{"compound": "amorphous InGaZnO₄ cooled from the melt at 3 K/ps", "system": "Ga atom (bonded to 5 O at 1.87 to 2.05 Å), no defects, quench #8", "method": "HSE06 on r²SCAN geometries", "remark": "such values missed their lab check; a learned potential made the glass", "NQCC C_Q for Ga-71 [MHz]": 10.8}